Computed values

crystal  symmetry  functional  D(E) averaged from about 0.4 eV below to about 0.4 eV above EF [states/eV per atom]  spin polarization around the Fermi energy [%]  largest on-site spin moment [Bohr magnetons]
infinite-layer CaCoO2  P4/mmm  PBE  0.683  -72.96  1.784